DFT results

ordered Sc$_{0.6}$In$_{0.4}$N (space group I4/mmm, no. 139); PBEsol; a-axis lattice constant: 3.209 Å; cell length c: 22.90 Å; density: 6.120 g/cm3; ⟨d$_{NN}$⟩: 2.238 Å